Computed values

At the HSE06+D3(BJ) level, a two-dimensional (2D) nanosheet of Ga6Te2Se3S (Cm, #8) (2 layers) shows a calculated lowest direct band-gap energy E_dir of 2.332 eV.

At the r2SCAN level, the IrAsTe (010) surface (Pca21, #29) (12.3 Å film) shows a calculated lowest direct band-gap energy E_dir of 0.864 eV.

According to HISS, the InKGe2O6 (001) surface (C2/c, #15) (8.2 Å film) has a calculated lowest direct band-gap energy E_dir of 3.142 eV.

At the HSE03 level, the Sn2CaTe3 (001) surface (Immm, #71) (13.4 Å film) shows a calculated lowest direct band-gap energy E_dir of 0.609 eV.

At the HSE06 level, the (010) surface of SbGaS2Te (Cc) (9.3 Å film) shows a calculated lowest direct band-gap energy E_dir of 1.584 eV.

According to HSEsol+SOC, the PbNiTh (110) surface (F-43m, #216) (13.9 Å film) has a calculated lowest direct band-gap energy E_dir of 0.250 eV.

According to HSE03, the Ga2InBAs4 (010) surface (Cm, #8) (3.9 Å film) has a calculated lowest direct band-gap energy E_dir of 2.123 eV.

According to HSE06, the (001) surface of PbSnSe2 (Cmmm) (15.1 Å film) has a calculated lowest direct band-gap energy E_dir of 0.679 eV.